Calculated properties

- PtRh<sub>2</sub>Ru<sub>3</sub> (space group P3m1), (0001) biaxial strain, ε = -1%: DFT (LDA) (remark: doubtful) ΔE vs. the undeformed cell 5.740 meV/atom
- NiHfO3 (space group R-3), no spin: DFT-PBE energy with respect to the ferromagnetically initialized state 848.7 meV per Ni atom
- 3R-copper indium oxide: DFT-r2SCAN wavenumber of the lowest-lying optical phonon at the Brillouin zone centre (negative if imaginary) 127.4 cm-1
- ordered In<sub>0.25</sub>Al<sub>0.75</sub>As (space group R3m), (0001) biaxial strain, ε = -0.8%: DFT-PBE theoretical bandgap energy 0.79 eV
- HfN<sub>2</sub>Nb (space group R-3m): PW91 atomic volume 11.4 A^3/atom
- Ag<sub>11</sub>CuSn<sub>4</sub> (space group Pmm2), (001) biaxial strain, ε = +2.4%: DFT-PBE atomic volume 19.4 A^3/atom
- PbHgTe2 (space group P3m1): DFT-PBE formation energy per atom -0.19 eV atom⁻¹
- Ag<sub>2</sub>Si<sub>2</sub>Sr (space group I4/mmm), (001) biaxial strain, ε = +2%: revPBE (remark: doubtful) ΔE vs. the undeformed cell 5.041 meV/atom
- As<sub>6</sub>Mo<sub>2</sub>TaW (space group Cm), -1.5% uniaxial deformation along [010]: DFT-PBEsol atomic volume 17.2 A^3/atom
- B4 magnesium oxide, using the ZnO cell parameters: DFT-r2SCAN wavenumber of the lowest-lying optical phonon at the Brillouin zone centre (negative if imaginary) 178.7 cm-1
- ordered Ga<sub>0.5</sub>Al<sub>0.5</sub>N (space group P3m1), (0001) biaxial strain, ε = -1%: DFT-PBEsol atomic volume 10.8 A^3/atom
- CFO<sub>3</sub>RbZn (space group P-6m2): DFT-r2SCAN (remark: doubtful) harmonic average of the effective mass of holes over crystal directions 2.405 mₑ